DFT results

Calculations on MgHf2O5 (Cmcm) with GGA-PBEsol (remark: doubtful) yield a directionally averaged hole effective mass (harmonic mean) of 0.999 mₑ.
With LDA, we obtain for rhombohedral Fe$_{2}$CO (R$\bar{3}$m) (ferromagnetic configuration) an E$_{f}$ of -0.43 eV/atom.
With GGA-PBEsol, we obtain for half-Heusler NiTmSb a DOS near E$_{F}$ (about ±0.2 eV) of 3.192 states/eV per atom, a mean Fermi velocity ⟨v$_{F}$⟩ of 0.609 10⁵ m/s, a spin polarisation in the vicinity of the Fermi level of -89.02 % and a maximum local spin moment of 1.495 Bohr magnetons.
Calculations on the La-Sc-Ta compound La2ScTa (Pmm2) with LDA yield an E$_{f}$ of 0.40 eV/atom.
Calculations on hexagonal GaNi$_{6}$Si$_{2}$ (P$\bar{6}$2m) with PET-OMat-S (machine-learned potential) yield a wavenumber of the lowest-lying optical phonon at the Brillouin zone centre (negative if imaginary) of 123.7 1/cm.
Calculations on 33R-carborundum (+3% [11$\bar{2}$0] uniaxial strain, lateral dimensions fixed) with r²SCAN yield an average nearest-neighbor distance ⟨d$_{NN}$⟩ of 1.894 angstrom, a shortest C–neighbor distance in the first coordination shell of 1.893 angstrom and a maximum first-shell bond length around carbon of 1.916 angstrom.
Calculations on monoclinic GeS$_{2}$O$_{6}$ (P2$_{1}$/c) with GGA-PBEsol (remark: doubtful) yield a directionally averaged hole effective mass (harmonic mean) of 3.710 mₑ.
Calculations on trigonal silver aluminium telluride (AgAlTe$_{2}$) (P$\bar{3}$m1) (-1.5% biaxial strain parallel to (0001)) with GGA-PBE yield a wavenumber of the lowest-lying optical phonon at the Brillouin zone centre (negative if imaginary) of 45.30 1/cm.
Calculations on CdZnTe2 (P-4m2) with bond-order (force field) yield an average volume per atom of 30.6 Å3/atom.
With PET-MAD-S 1.6 (machine-learned potential), we obtain for monoclinic GeSi$_{11}$ (Cm) a wavenumber of the lowest-lying optical phonon at the Brillouin zone centre (negative if imaginary) of 100.6 1/cm.
Calculations on trigonal strontium magnesium niobate (Sr$_{3}$MgNb$_{2}$O$_{9}$) (P$\bar{3}$m1) (uniaxial [11$\bar{2}$0] strain of +1%) with WC yield an average electron effective mass of 0.67 mₑ.
Calculations on cubic BiCaLi (F$\bar{4}$3m) with MACE-MPA-0 (machine-learned potential) (remark: without LO-TO splitting) yield a highest optical phonon frequency at Γ of 234 1/cm.
With PW91, we obtain for monoclinic ordered Sn$_{0.25}$Si$_{0.75}$S$_{2}$ (C2) an average electron effective mass of 0.61 mₑ.
Calculations on orthorhombic ordered Si$_{0.5}$Sn$_{0.5}$ (Imm2) with r²SCAN yield a Debye characteristic temperature from elastic data of 328.6 K.
Calculations on monoclinic Nb$_{3}$Ta$_{2}$ZrN$_{6}$ (C2/m) with r²SCAN (remark: doubtful: the cell's symmetry or starting geometry may have kept it from a lower structure) yield a DOS near E$_{F}$ (about ±0.4 eV) of 0.410 states/eV per atom.
Calculations on trigonal YGe$_{2}$SbTe$_{5}$ (P3m1) (in the unit cell of ScGe$_{2}$SbTe$_{5}$) with rev-vdW-DF2 yield an average nearest-neighbor distance ⟨d$_{NN}$⟩ of 2.952 angstrom and a ⟨d⟩ from the Y site to its 6 NNs of 3.047 angstrom.
Calculations on phenacite-type germanium(IV) nitride with GGA-PBE (remark: doubtful: it includes the strain energy of another functional's geometry) yield an E$_{f}$ of -0.06 eV/atom. In the lab, Ge3N4 (phase not stated) shows a formation enthalpy of -15.1 kcal/mol (298 K).
Calculations on orthorhombic SnSi$_{2}$CGe$_{2}$ (Imm2) (-2.4% biaxial strain parallel to (010)) with GGA-PBE yield an a of 3.744 angstrom, a lattice parameter b of 11.44 angstrom, a c lattice constant of 5.289 angstrom, a density ρ of 4.868 g/cm3, an average nearest-neighbor distance ⟨d$_{NN}$⟩ of 2.108 angstrom and a shortest C–neighbor distance in the first coordination shell of 1.886 angstrom.
With GGA-PBE, we obtain for orthorhombic VTiSi$_{4}$ (Amm2) a DOS near E$_{F}$ (about ±0.2 eV) of 0.532 states/eV per atom.
Calculations on hexagonal WMoS$_{2}$Se$_{2}$ (P$\bar{6}$m2) (+1.5% biaxial strain in (0001), no Poisson relaxation) with PET-MAD-S 1.6+D3(BJ) (machine-learned potential) yield a total energy per atom referenced to zero strain of 7.474 meV/atom and a mean biaxial stress (tension positive) of 3.913 GPa.
With LDA, we obtain for rhombohedral Sc$_{4}$Y$_{3}$N$_{7}$ (R$\bar{3}$m) (R$\bar{3}$m atomic arrangement with 14% mixed pairs) (remark: doubtful: it includes the strain energy of another functional's geometry) an energy per atom referenced to the R3m atomic arrangement of 1.365 meV/atom.
Calculations on rhombohedral Ru$_{2}$BiTiO$_{6}$ (R3) (+3% biaxial strain parallel to (11$\bar{2}$0)) with GGA-PBEsol yield a calculated E$_{g}$ of 0.00 eV.
With GGA-PBE, we obtain for rhombohedral GaSc$_{3}$Cu$_{2}$O$_{8}$ (R$\bar{3}$m) (-3% biaxial strain parallel to (11$\bar{2}$0)) a c lattice constant of 14.33 angstrom, a density ρ of 4.755 g/cm3, an average nearest-neighbor distance ⟨d$_{NN}$⟩ of 2.019 angstrom, a shortest Cu–neighbor distance in the first coordination shell of 1.954 angstrom, a maximum first-shell bond length around copper of 2.043 angstrom and an ε$_{zz}$ (z normal to the (11$\bar{2}$0) plane) of 3.147 %.
With PET-MAD-S 1.6+D3(BJ) (machine-learned potential), we obtain for trigonal AlGaInSb$_{3}$ (P3m1) a C$_{44}$ of 20.82 GPa, a ν (Hill average) of 0.288, an empirically estimated Vickers hardness of 3.600 GPa, a polycrystalline P-wave velocity of 3.919 km s⁻¹, a polycrystalline shear wave velocity of 2.138 km s⁻¹ and a Debye characteristic temperature from elastic data of 226.9 K.